Computed values

HSE06 run on monoclinic HfO2, Co substituting for Hf, total magnetization (μB): 3 for q = +2, 2 for q = +1, metastable minimum for q = +1 (remark: the same atoms are lower as another defect; the spin is unsure; such energies were too low in their lab check) finished: vertical emission energy if radiative (electron capture at charge +2) = 4.36 eV